Simulation summary

quartz (SiO2) (P3221), Cu_{i}–C_{Si} center, charge 0, spin 1/2, about C2 symmetry, nucleus: Si with 4 O at 1.58 to 1.63 Å, 3.09 Å from the atom with the most spin, mean of 2 alike / PBEsol on HSE06 geometries / local spin population from Voronoi analysis 0.004 electrons
Si, Sn_{Si}–Ga_{Si} center, charge 0, spin 1/2, about C3v symmetry, nucleus: Ga with 3 Si at 2.36 to 2.37 Å and 1 Sn at 2.66 Å, part of the defect, 2.66 Å from the atom with the most spin / PBEsol on HSE06 geometries (remark: probably depends on the cell's size) / local spin population from Voronoi analysis 0.079 electrons
monoclinic HfO2, point defect Cu_{Hf}, charge -2, spin 1/2, about C1 symmetry, nucleus: Hf with 7 O at 1.99 to 2.27 Å, 3.73 Å from the atom with the most spin / hybrid DFT (HSE06) / local spin population from Voronoi analysis 0.004 electrons / atomic d spin population ρd (PAW sphere) 0.005 electrons
β-Si3N4 (P63/m), point defect Pt_{Si}, charge -1, spin 1/2, about C1 symmetry, nucleus: Si with 4 N at 1.65 to 1.75 Å, 3.09 Å from the atom with the most spin / hybrid DFT (HSE06) / local spin population from Voronoi analysis 0.002 electrons / local s-channel spin population (PAW-sphere projection) 0.001 electrons / atomic p spin population ρp (PAW sphere) 0.001 electrons
4H-SiC, Va_{Si}–O_{C} center, 4H polytype, charge +1, spin 3/2, on the hexagonal site of C and the quasi-cubic site of Si, about Cs symmetry, nucleus: Si with 4 C at 1.84 to 1.89 Å, 1.84 Å from the atom with the most spin, mean of 3 alike / hybrid DFT (HSE06) (remark: a state with opposed spins is lower; not HSE06's ground state) / local spin population from Voronoi analysis 0.008 electrons / local s-channel spin population (PAW-sphere projection) -0.004 electrons / atomic p spin population ρp (PAW sphere) -0.009 electrons / atomic d spin population ρd (PAW sphere) 0.011 electrons
Si2N2O (Cmc21), point defect Va_{O}, charge +1, spin 1/2, about Cs symmetry, nucleus: Si with 3 N at 1.69 to 1.70 Å, with the most spin, mean of 2 alike / DD-PBE0 on HSE06 geometries (remark: this charge is never the stable one) / local spin population from Voronoi analysis 0.311 electrons